DFT results

crystal & symmetry & system & functional & remark & result \\
\hline
LuAu$_4$ intermetallic & I4/m & - & r2SCAN+SOC & - & density of states within about 0.4 eV of the Fermi level 0.253 states/eV per atom \\
LaPd4ZnAl2 & R-3m & Ga substituting for Zn, 1 in 4 & MACE-MPA-0 (machine-learned potential) & - & substitution energy -0.1 eV \\
YMnC2 & P63/mmc & P substituting for C, 1 in 16 & HSE06 & - & density of states within about 0.4 eV of the Fermi level 0.200 states/eV per atom; spin polarisation near the Fermi level -31.24 %; largest spin moment on one atom 3.679 μB \\
ScS & P63/mmc & (10-10) surface, 6.1 Å film & GGA-PBEsol & - & work function 3.7 eV \\
La$_2$PdCu intermetallic & Amm2 & (0 1 0) surface plane, 5.9 Å thick film & vdW-DF-cx & - & density of states within about 0.2 eV of the Fermi level 1.110 states/eV per atom \\
SrCaGe (strontium calcium germanide) & P4/nmm & (1 0 0) surface plane, 7.3 Å thick film & PBEsol+D3(BJ) & - & work function 2.9 eV \\
beta-tellurium trioxide & - & (10$\bar{1}$0) surface plane, 7.2 Å thick film & HSE06 & - & calculated smallest direct gap 2.412 eV \\
CaMgNi$_2$In$_4$ intermetallic & Amm2 & (0 1 0) surface plane, 6.3 Å thick film & r²SCAN & - & surface energy 1.0 J/m² \\
Hf$_3$NbCN$_2$ & Imm2 & (0 1 0) surface plane, 9.0 Å thick film & r²SCAN & - & work function 3.1 eV \\
Sc$_4$GaC$_2$Bi & P$\bar{6}$m2 & - & PET-OMat-S (machine-learned potential) & - & volume 18 Å³ per atom \\
Hf2ZrVN4 & R3m & (11-20) surface, 6.3 Å film & HSE06 & doubtful: it includes the strain energy of another functional's geometry & surface energy 2.6 J/m² \\
NaTaOCl$_4$ & C2/m & 2D sheet, 2-layer-thick film & r2SCAN+D3(BJ) & doubtful: the cells may differ in a second way, such as a distortion that only some of them made, so their differences needn't come from the stated change & cleavage energy 0.1 J/m² \\
3R-gallium selenide & - & molybdenum substitutional on gallium (site 2 of 2), sublattice concentration 1/14 & MACE-MPA-0+D3(BJ) (machine-learned potential) & - & substitution energy 2.6 eV \\
BaGaP2O8 & C2/m, #12 & Ge_P defect, site fraction 1/6 & HSE06 & - & density of states within about 0.4 eV of the Fermi level 0.474 states/eV per atom \\
SnSi$_3$C$_2$Ge$_2$ & P3m1 & neutral carbon-site vacancy (next to 3 Si and 1 Sn), 32 atoms per supercell & WC & - & density of states within about 0.4 eV of the Fermi level 0.186 states/eV per atom \\
Ti2W4CN5 & P3m1 & B substituting for C, 1 in 4 & r²SCAN & - & substitution energy 1.2 eV \\
Sn2Ge2RuP4 & P1 & - & LDA & doubtful: it includes the strain energy of another functional's geometry & formation energy -0.2 eV per atom \\
D024 TiPt$_3$ & P6$_3$/mmc & lithium substitutional on platinum (site 2 of 2), sublattice concentration 1/24 & HSE06 & - & density of states within about 0.4 eV of the Fermi level 0.286 states/eV per atom \\
TaMo6 & R-3 & Zr substituting for Ta, 1 in 5 & HSE06 & - & density of states within about 0.4 eV of the Fermi level 0.416 states/eV per atom \\
TaRh$_2$ intermetallic & Cmmm & (1 0 0) surface plane, 5.8 Å thick film & BEEF-vdW & - & work function 4.8 eV \\
Nb$_2$CoAl$_3$ intermetallic & P6$_3$/mmc & - & r2SCAN-L & - & density of states within about 0.4 eV of the Fermi level 0.705 states/eV per atom \\
Rh$_2$PtNi intermetallic & P4/mmm & copper substitutional on nickel, sublattice concentration 1/8 & r²SCAN & - & lattice constant a 3.768 Å; lattice constant c 3.812 Å; mean distance from the doped site to its 12 nearest neighbours 2.687 Å; change in volume per atom 0.186 % \\
Hf$_3$TiMo$_4$N$_4$ (hafnium titanium molybdenum nitride) & I4mm & - & MACE-MPA-0 (machine-learned potential) & - & volume 13 Å³ per atom \\
Pb4SnSe2Te3 & Imm2 & neutral Te vacancy (site 3 of 3), 30-atom cell, from the pure elements & GGA-PBEsol & - & formation energy 1.9 eV \\
aluminum tetraoxycarbide & Cmc2$_1$ & - & GGA-PBEsol & - & calculated band gap 3.8 eV \\
LaNiO$_3$ (lanthanum nickel oxide) & Imma & neutral lithium in an interstitial position, vs. pure elements, 40 atoms/cell & HSE06 & doubtful: it includes the strain energy of another functional's geometry & formation energy -0.3 eV \\
Ag$_2$CuIn$_4$ intermetallic & C2/m & (0 0 1) surface plane, 5.4 Å thick film & GGA-PBEsol & - & density of states within about 0.2 eV of the Fermi level 0.538 states/eV per atom \\
In$_3$AsSb$_2$ & Cmc2$_1$ & (0 1 0) surface plane, 9.3 Å thick film & PET-OMat-S (machine-learned potential) & - & surface energy 0.2 J/m² \\
In3Al2AsSb4 & C2 & - & mBEEF & - & hole mass (harmonic mean over directions) 0.104 m_e \\
Ti$_3$Cu$_2$Ga intermetallic & P4/mmm & aluminum substitutional on gallium, sublattice concentration 1/4 & r²SCAN & - & density of states within about 0.4 eV of the Fermi level 0.983 states/eV per atom \\
Ca$_2$Zn$_3$Ga$_4$Al intermetallic & P$\bar{4}$m2 & - & r²SCAN & doubtful & density of states within about 0.4 eV of the Fermi level 0.275 states/eV per atom \\
LaY$_5$Al$_4$ intermetallic & P4/mmm & (1 0 1) surface plane, 10.5 Å thick film & GGA-PBEsol & doubtful & density of states within about 0.2 eV of the Fermi level 0.957 states/eV per atom \\